- Cu2O (Pn-3m), Ni on Cu's site, with the pure elements as reservoirs: HSE (remark: a hybrid suits this metal reservoir poorly; not checked against measurements) formation energy with the Fermi level at midgap -0.08 eV, most stable charge state with the Fermi level at midgap 0.00 e, defect formation energy ΔHD,q (q = +1, EF = EV) -0.38 eV, defect formation energy ΔHD,q (q = 0, EF = EV) -0.08 eV, defect formation energy ΔHD,q (q = -1, EF = EV) 1.87 eV
- isolated system of two neutral helium atoms, lowest-energy spin-unrestricted solution found: scalar-relativistic CCSD(T) (remark: unlike r2SCAN's) net number of unpaired spins at a separation of 0.35 Å 2
- GaN(10-10) + 18.3 F/nm² (adsorbed on the bare surface), reaction F(g) → F(surface), lateral cell area of 0.99 nm²: rev-vdW-DF2//r²SCAN+rVV10 (remark: not checked against measurements; a rebuilt layer, which a real surface needn't reach) mean energy change of the reaction on going from zero to this coverage -4.26 eV
- initially bare α-quartz SiO2(0001), closed by siloxane bridges, after adsorbing 7.0 HBr per nm², 1.44 nm² cell: r²SCAN+rVV10 (remark: a rebuilt layer, which a real surface needn't reach; from a provisional projection) ⟨ICOHP⟩ of intact Si–O back bonds, before modification, surface Si sites taking up 1 added Br -9.15 eV, mean ICOHP of the intact Si–O back bonds after modification, for surface Si bonded to 1 added Br -8.84 eV
- diamond cubic silicon (Fd-3m), substitutional Se, charge state +2, free-carrier scattering neglected, defect concentration 1 × 10²⁰ cm⁻³: PBEsol (partly with r²SCAN force constants) + T-matrix and Boltzmann transport (remark: the same calculation in r2SCAN missed its lab check on dopants that give free carriers; from a small supercell, whose images affect the defect strongly) mean phonon-defect scattering rate τ⁻¹ at 1 THz from the mass perturbation VM alone 0.12 ns⁻¹, mean phonon-defect scattering rate τ⁻¹ at 1.5 THz from the mass perturbation VM alone 0.77 ns⁻¹, mean phonon-defect scattering rate τ⁻¹ at 2 THz from the mass perturbation VM alone 3.8 ns⁻¹, mean phonon-defect scattering rate τ⁻¹ at 3 THz from the mass perturbation VM alone 100 ns⁻¹, mean phonon-defect scattering rate τ⁻¹ at 4 THz from the mass perturbation VM alone 53 ns⁻¹, mean phonon-defect scattering rate τ⁻¹ at 6 THz from the mass perturbation VM alone 36 ns⁻¹
- β-Si₃N₄(0001) surface with 6.0 NH₂ groups and 6.0 NH groups per nm², etch step (*N)2(*NH)SiF + HCl(g) + NH3(g) → (*N)2SiClF···*NH2 + NH3(g) (HCl adding across the Si-N back bond (to *NH), with NH3 as the proton's relay), periodic slab with a lateral area of 1.50 nm²: HSE06-D3(BJ)//r²SCAN+rVV10 with a ωB97M-V cluster correction (remark: r2SCAN+rVV10 missed its lab check on barriers; a higher saddle may lie on the way; the saddle covers only a later part of the step) activation energy relative to the start of the reaction path 2.57 eV, relative TS energy (separated reactants = 0) 1.38 eV
- substitutional fluorine impurity (F_O) in an amorphous oxide of In and Ga in the atomic ratio 3:1, site: O, original coordination: 4 In (2.15, 2.16, 2.17, 2.21 Å): HSE06 (relaxed in HSE06) (remark: a learned potential made the glass; not checked against measurements; one site in one model) reaction energy for filling the oxygen vacancy with ½F₂ (charge state 0 → +1, Fermi level at the CBM, negative if favorable) -4.59 eV
- gas-phase reaction Ga(CH₃)₃ + HCOOH → Ga(HCOO)(CH₃)₂ + CH₄: transition-state theory with Eckart tunneling on ωB97M-V//ωB97X-D3(BJ) (remark: this method missed its lab check on rates; overstated, as the saddle lies below the reactants) base-10 logarithm of the limiting high-pressure rate constant k∞ in cm³ molecule⁻¹ s⁻¹ at 100 °C -11.8, base-10 logarithm of the limiting high-pressure rate constant k∞ in cm³ molecule⁻¹ s⁻¹ at 200 °C -12.4, base-10 logarithm of the limiting high-pressure rate constant k∞ in cm³ molecule⁻¹ s⁻¹ at 300 °C -12.7, base-10 logarithm of the limiting high-pressure rate constant k∞ in cm³ molecule⁻¹ s⁻¹ at 400 °C -12.9
- aqueous cleavage of the Si-N bond of SiH(NH2)2-NHSiH3 (a cluster model of hydrogen-rich nitride or polysilazane) by F⁻, 3 added explicit waters, c(etchant) = 1 mol/L, along the associative path: ωB97M-V/SMD//B3LYP-D4 (remark: this method missed its lab check; ωB97M-V's Si-N barriers are far below those from measured etch rates) Gibbs energy of activation at 25 °C taken as the largest increase from the reactants or any preceding minimum 69.1 kJ mol⁻¹, common logarithm of the transition-state theory (TST) rate per bond per second in 1 molar etchant at 25 °C 0.7, Eyring log(k2/M⁻¹ s⁻¹) per bond at 25 °C and infinite dilution 0.7
- c-boron nitride, native B interstitial, most favourable atomic arrangement for each defect charge: DD-r²SCAN (remark: not checked against measurements) Ω_rel at q = 0 12.4 Å^3, lower bound over defect orientations of the formation energy change per unit tensile biaxial strain in the (001) plane, defect charge 0 -596 meV/%, maximum dE_f/dε over defect orientations for biaxial tensile strain in the (001) plane, charge state 0 -308 meV/%, minimum ∂E_form/∂ε over orientations, uniaxial tension along [110] with lateral relaxation, charge state 0 -301 meV/%, strain derivative of the defect formation energy for uniaxial stress along [110] (tensile strain positive), charge state 0, maximum over defect orientations -111 meV/%
- gas-phase reaction Ga(OEt)3 + H2S → Ga(OEt)2(SH) + EtOH: PBE0-D3(BJ) imaginary frequency of the transition state (absolute value) 490 cm⁻¹, internuclear distance of the partially broken S-H bond in the activated complex 1.480 Å, internuclear distance of the partially broken Ga-O bond in the activated complex 1.873 Å, O···H separation in the TS structure for the nascent bond 1.464 Å, Ga···S separation in the TS structure for the nascent bond 2.486 Å
- electron-induced ion-pair dissociation of gaseous IrCl₂(NH₂) into NH₂⁺ and IrCl₂⁻: CCSD(T)//ωB97X-D3(BJ) (remark: not checked against measurements) 0 K thermochemical threshold energy 10.79 eV
- AlN(10-10), with one NH2 on each top Al and one H on each top N, after adsorbing 8.6 HF per nm², 0.93 nm² cell: HSE06//r²SCAN+rVV10 (remark: a rebuilt layer, which a real surface needn't reach) change in the vacuum level from the unmodified surface, with potentials aligned deep in the slab -0.18 eV
- aqueous equilibrium [SbCl3(OH)]⁻ + Cl⁻ + H⁺ ⇌ [SbCl4(H2O)]⁻: PBE0-D3(BJ)/SMD//B3LYP-D4 with 12 explicit outer waters (remark: not checked against measurements, and ωB97M-V/SMD's mean absolute error on binding constants is 1.8 log units) logarithm of the equilibrium constant (log_10 K) at 25 °C -3.7
- an adlayer of atomic P on Co(0001), 0.85 nm² cell: r²SCAN+rVV10//rev-vdW-DF2 (remark: not checked against measurements; its magnetic state may differ from rev-vdW-DF2's) integral formation energy per adsorbate at 16.5 nm⁻², PH₃(g)/H₂(g) references -0.81 eV, integral formation energy per adsorbate at 18.8 nm⁻², PH₃(g)/H₂(g) references -0.72 eV
- gas-phase dissociative ionization e⁻ + InMe(SiH3) → InMe + SiH3⁺ + 2 e⁻: PBE0-D3(BJ)//ωB97X-D3(BJ) (remark: not checked against measurements) 0 K thermochemical threshold energy 9.37 eV
- a-InGaZnO (In:Ga:Zn = 2:2:1), O atom (of a hydroxyl; neighbours Ga at 1.89 Å (which has 4 O), In at 2.17 Å (6 O); H at 0.994 Å; 0.99 Å from the defect) at interstitial H (charge +1; as a hydroxyl; nearest metals Ga at 2.4 Å, In at 2.5 Å, Ga at 2.7 Å, Ga at 2.8 Å and In at 3.2 Å), 1 eV broadening, energies calibrated against the measured ZnO peak: LAK with a full core hole on r²SCAN geometries (remark: not checked against measurements; a learned potential made the glass) O K-edge XAS peak cross-section (1st of 2 peaks) 1.01 Mb, O K-edge XANES peak height (absolute cross section, 2nd of 2 peaks) 1.42 Mb
- TaCl₅ adsorbed at the a-Al₂O₃ surface with an F density of 7.2 per nm², 0.90 intact molecules per nm²: HSE06-D3//r²SCAN+rVV10 (remark: not checked against measurements; one small patch, and a learned potential made the glass; the surface is metastable, as it has a lower form; a bond of the surface opens) adsorption energy, defined as E(adsorbate/surface) − E(surface) − E(free adsorbate) -1.67 eV
- SiH3Cl adsorbed on bare Mo(110), coverage 0.89 per nm², intact: RPBE (remark: the same calculation in r2SCAN+rVV10 missed its lab check; at best metastable, as a reacted form is lower in r2SCAN+rVV10) adsorption energy, defined as E(adsorbate/surface) − E(surface) − E(free adsorbate) -1.87 eV
- ZB gallium arsenide, Cr at the Ga position, net spin moment: 2 μB for charge +1, 3 μB for charge 0: r²SCAN + one-dimensional multiphonon theory with HSE06 coupling (remark: may be a broken-symmetry spin state; such values missed their lab check badly, and real capture can be far faster) direct non-radiative multiphonon capture cross-section for holes at 300 K, defect initially in charge state 0 2.1e-14 cm²
- a free-standing (100) film of 8 cation layers cut from tetragonal (P42/nmc) ZrO2, indexed on a 3.6 × 3.6 × 5.2 Å cell, with 3 × (O replaced by 2 F) on each face per 37 Å² cell: r²SCAN+rVV10 (remark: not checked against measurements; it may have no barrier to the lower form; only metastable; the k-mesh can miss a band edge) EEA from the bulk CB edge on the high-vacuum-level side of the film 5.38 eV, electron affinity from the bulk CBM at the surface with the lower vacuum level 5.26 eV
- scission of surface-bound Co(CH₂CHCH₂)(CO) into surface-bound Co(CH₂CHCH₂) and CO on the Al/Co termination of CoAl(110): RPBE//rev-vdW-DF2 (remark: the program warned about an electronic state) activation barrier relative to the adsorbed reactant 0.05 eV
- monoclinic hafnium oxide (P2₁/c), pair made of a native O interstitial and Si at the Hf position, charge +1, at a 3-fold site of O, C1 symmetry, local vibrational mode: the only one, mainly a stretch of O-O: PBEsol at r²SCAN's lattice (remark: its lab check passed, but had no case like this) harmonic wavenumber ν̃ 1030 cm⁻¹
- the gas-phase dissociation HfCl3(OEt) → HfCl3 + OEt: r²SCAN-D4//ωB97X-D3(BJ) (remark: not checked against measurements; a structure keeps a stray imaginary mode) bond cleavage energy at 0 K 5.18 eV